- Cd4Hg2Se4TeS [Cm]: r2SCANh+SOC energy of mixing from Cd2HgSe2Te and Cd2HgSe2S in the Cm structure 3.350 meV/atom